DFT results

When monoclinic HfZrCl₈ [P2, no. 3] is calculated with optB88-vdW, the formation enthalpy is -2.1 eV per atom.
When orthorhombic Sc₃InAlN₅ [Imm2, no. 44] is calculated with PBEsol, the formation enthalpy is -1.4 eV per atom.
We ran PBEsol on La2Pt4Ga3Al3 [P6/mmm] and found that its formation enthalpy is -0.9 eV per atom.
We ran PET-MAD-S 1.6 (machine-learned potential) on aurostibite (gold diantimonide) and found that its formation enthalpy is -0.1 eV per atom. In the lab, it shows a formation enthalpy of -4.65 kcal/mol (298 K).
When a two-dimensional structure of tetragonal CuSe (copper(II) selenide) [P4/nmm, no. 129] (1L) is calculated with revPBE+D3(BJ) (remark: doubtful: it includes the strain energy of another functional's geometry), the formation enthalpy is 0.3 eV per atom.
When Al4InAs3Sb2 [Cm] is calculated with PBEsol, the formation enthalpy is -0.2 eV per atom.
When rhombohedral bismuth triiodide [R-3, no. 148] is calculated with PBE+D3(BJ), the formation enthalpy is -0.8 eV per atom. When it is measured, the formation enthalpy is -150.7 kJ/mol (298 K).
We ran SevenNet-0 (machine-learned potential) on tetragonal Y₃InP₃N [P4/mmm, no. 123] and found that its formation enthalpy is -1.0 eV per atom.
When orthorhombic YScAl₂N₄ [Pmmm, no. 47] is calculated with PET-OMat-S (machine-learned potential), the formation enthalpy is -1.2 eV per atom.
We ran PBE+D3(BJ) on monoclinic HfZrS₄ [P2/m, no. 10] and found that its formation enthalpy is -1.7 eV per atom.
When rhombohedral KAsF₆ (potassium hexafluoroarsenate) [R-3, no. 148] is calculated with r2SCAN, the formation enthalpy is -2.6 eV per atom.
When tetragonal YBa₂Cu₃O₆ [P4/mmm, no. 123] is calculated with PBE, the formation enthalpy is -1.9 eV per atom.
We ran PBEsol on tetragonal sodium borohydride [P4₂/nmc, no. 137] and found that its formation enthalpy is -0.3 eV per atom. Measurements on NaBH4 (Fm-3m) find a formation enthalpy of -188.6 kJ/mol (298 K).
When a sheet of SnGeSe2 [P21/m] (1 layer) is calculated with rev-vdW-DF2, the formation enthalpy is -0.2 eV per atom.
We ran LDA on monoclinic Al₃InGa₂P₂Sb₄ [C2, no. 5] and found that its formation enthalpy is -0.2 eV per atom.
When orthorhombic Cd₄Se₃Te [Amm2, no. 38] is calculated with PET-OMat-S (machine-learned potential), the formation enthalpy is -0.6 eV per atom.